PBE run on Rb3NbSe4 [P-421c] finished: ΔEf = -1.12 eV per atom
r2SCAN run on orthorhombic Li2MgSnS4 [#33] finished: average volume per atom = 22.3 Å³ per atom
r2SCAN+rVV10 run on monoclinic CsPSO6 [#11] finished: ΔEf = -1.92 eV per atom
HSE06 run on orthorhombic SrSm2BeO5 [#20] finished: crystallographic density Dx = 7.18 g/cc, energy relative to competing phases = 50 meV atom⁻¹
r2SCAN run on rhombohedral GaAlO3 [#161] finished: crystallographic density Dx = 5.32 g/cc, energy relative to competing phases = 14 meV atom⁻¹, cohesive energy Ec = 5.67 eV per atom
r2SCAN+rVV10 run on cubic perovskite cesium calcium chloride finished: crystallographic density Dx = 3.00 g/cc, energy relative to competing phases = -19 meV atom⁻¹, cohesive energy Ec = 4.08 eV per atom [measured: density = 2.9 g/cm³]
r2SCAN+rVV10 run on tetragonal K4Cu3Cl8 [#139] finished: ΔEf = -1.55 eV per atom
PBEsol+DMFT at 600 K with a fixed double counting, paramagnetic run on Mn2NiCu2 [I4/mmm], double counting: fixed, kelvin: 600 finished: band gap of the paramagnetic state from DMFT = 0.0 eV, largest PM-state long-lived site magnetic moment along one axis calculated with DMFT = 3.6 μ_B, largest single-axis instantaneous local moment from dynamical mean-field theory = 3.77 μ_B